Calculated properties

SiO2(101) (α-cristobalite, 4.9 single silanols/nm²), band of the O-H stretch of hydrogen-bonded OH bonded to Si (one mode per cell) at the reacting site before the step Hf-O-H* + SiMe3(NMe2) → Hf-O-SiMe3* + HNMe2 (earlier: HfCl4 binds at O-H and loses Cl as HCl, then H2O replaces the grafted group's Cl with OH, releasing HCl (three times)), supercell cross-section 1.6 nm² by DFT (PBEsol) (remark: not checked against measurements; rough, from few k-points) => in-plane infrared intensity Ix + Iy per cell 1800 km/mol
β-Si3N4(0001) with surface densities of 6.0 nm⁻² for NH2 and 6.0 nm⁻² for NH, band of the antisymmetric N-H stretch of weakly hydrogen-bonded NH2 bonded to Si (one mode per cell) at the reacting site after the step N-H* + N-Hf(NH2)3* → (N)2Hf(NH2)2* + NH3 (earlier: HfCl4 binds at N-H and loses Cl as HCl, then NH3 replaces the grafted group's Cl with NH2, releasing HCl (three times)), supercell cross-section 1.5 nm² by DFT (PBEsol) (remark: not checked against measurements; the product may have lower forms) => surface-normal component of the infrared intensity per cell 6.4 km/mol
Ge(100)-(2×1) with coadsorbed OH and H (one pair per dimer, all OH along one edge of the dimer row), band of the bend of OH bonded to Ge and Hf (the lower in wavenumber of 2 such; one mode per cell) at the reacting site after the step O-H* + HfCl4 → O-HfCl3* + HCl, supercell cross-section 1.3 nm² by r2SCAN+rVV10 (remark: not checked against measurements; the product may have lower forms) => surface-normal component of the infrared intensity per cell 1.3 km/mol
pristine Ru(0001), band of the antisymmetric W-F stretch of F bonded to Ru and W (one mode per cell) at the reacting site before the step WF4* → WF3* + F* (earlier: WF6 dissociates at its bond to F, then the fragment gives F to the face), supercell cross-section 1.0 nm² by rev-vdW-DF2 (remark: not checked against measurements) => surface-normal component of the infrared intensity per cell 0.0 km/mol
4H-SiC(0001), with one OH on each top Si atom, band of the rock of CH3 bonded to Si (mixed with the antisymmetric Si-C stretch of CH3 bonded to Si; the 2nd highest in wavenumber of 3 such; 2 modes per cell) at the reacting site after the step O-H* + SiMe3(NMe2) → O-SiMe3* + HNMe2, 1.0 nm² cell by rev-vdW-DF2 (remark: not checked against measurements; an idealized termination; the product may have lower forms) => surface-normal component of the infrared intensity per cell 1.8 km/mol
hydroxylated monoclinic HfO2(-111), with 2.3 terminal OH and 2.3 bridging OH per nm², band of the antisymmetric Hf-O stretch of O bonded to two Hf (mixed with the bend of OH bonded to two Hf; one mode per cell) at the reacting site after the step O-H* + HfCp2Cl2 → O-Hf(C5H5)2Cl* + HCl, 1.3 nm² cell by DFT (PBEsol) (remark: not checked against measurements; the product may have lower forms) => surface-normal component of the infrared intensity per cell 180 km/mol
amorphous InGaZnO4 with 6.9 OH per nm², band of the bend of OH bonded to Ga and Hf (the higher in wavenumber of 2 such; one mode per cell) at the reacting site after the step O-HfCl3* + H2O → O-HfCl2(OH)* + HCl (earlier: HfCl4 binds at O-H and loses Cl as HCl), 1.2 nm² cell by r2SCAN+rVV10 (remark: not checked against measurements; one small patch, and a learned potential made the glass; other bonds also changed, which the equation doesn't show; the product may have lower forms) => surface-normal component of the infrared intensity per cell 46 km/mol
H/Si(111) (H-capped everywhere but the reacting site), band of the Si-Cl stretch of Cl bonded to Si (one mode per cell) at the reacting site after the step SiHCl3(g) → SiHCl2* + Cl* (at two neighbouring top atoms (bare Si and bare Si)), supercell cross-section 1.2 nm² by DFT (PBEsol) (remark: not checked against measurements; the product may have lower forms) => surface-normal component of the infrared intensity per cell 5.6 km/mol